First-principles data

| formula | space group | system | method | remark | mean in-plane stress, positive in tension [GPa] |
|---|---|---|---|---|---|
| rhombohedral K2ClBr | R-3m | under biaxial strain of -3% in the (0001) plane, other dimensions fixed | DFT (PBEsol) | - | -1.346 |
| cubic iron monoaluminide | Pm-3m | (110) plane strained biaxially by -2% | DFT (PBEsol) | doubtful | -9.426 |
| Ge3Si5 | Pmm2 | +3% biaxial strain in the (001) plane | DFT (PBEsol) | - | 3.983 |
| orthorhombic PdSeS | Pca21 | (010) plane strained biaxially by +1.5% | rev-vdW-DF2 | - | 1.793 |
| monoclinic Ge4STe3 | Pm | under biaxial strain of +4.5% in the (010) plane, other dimensions fixed | DFT-LDA | - | 2.722 |
| AgZn3 | P-6m2 | +1.2% biaxial strain in the (0001) plane | optB88-vdW | - | 1.270 |
| orthorhombic niobium molybdenum selenide (Nb3MoSe8) | Pmm2 | (010) plane strained biaxially by +3% | rev-vdW-DF2 | - | 4.915 |
| tetragonal strontium barium titanium oxide (SrBaTi2O6) | P4/mmm | under biaxial strain of +2% in the (001) plane, other dimensions fixed | DFT (PBEsol) | - | 7.831 |